DFT results

SiH3(NiPr2) adsorbed on the bare (111) facet of Al, coverage 0.91 × 10¹⁴ cm⁻², molecular state / r2SCAN+rVV10 / closest bonding distance of adsorbate H to surface Al 2.06 Å / largest Δd(Si-H) on adsorption 0.041 Å